Simulation summary

TiClF (No. 194)
functional: SCAN
remark: doubtful: it includes the strain energy of another functional's geometry
enthalpy of formation: -2.13 eV/atom

ordered RhSi0.5Ge0.5 (No. 26), superlattice, 3/3 stacking
functional: DFT-r2SCAN
near-Fermi-level density of states (DOS, window half-width ≈ 0.4 eV): 0.348 states/eV per atom